First-principles data

the gas-phase dissociative electron attachment e⁻ + P(OMe) → P + OCH3⁻ was studied in ωB97M-V//ωB97X-D3(BJ) (remark: not checked against measurements), where its thermochemical threshold at 0 K equals 1.85 eV.

Within CCSD(T)//ωB97X-D3(BJ), gas-phase negative ion formation via e⁻ + MoI₄ → MoI₃ + I⁻ (remark: not checked against measurements) is found to have a thermochemical threshold at 0 K of -0.70 eV.

the neutral Cl loss channel in DEA to gaseous ZnCl₂(C₂H₄) leaving ZnCl(C₂H₄)⁻ as a loosely bound complex was studied in CCSD(T)//ωB97X-D3(BJ) (remark: not checked against measurements), where its thermochemical threshold at 0 K equals 2.51 eV.

Within ωB97M-V//ωB97X-D3(BJ), the gas-phase dissociative ionization e⁻ + In(NEtMe)3 → In(NEtMe)2⁺ + NEtMe + 2 e⁻ (remark: not checked against measurements) is found to have a thermochemical threshold at 0 K of 8.38 eV.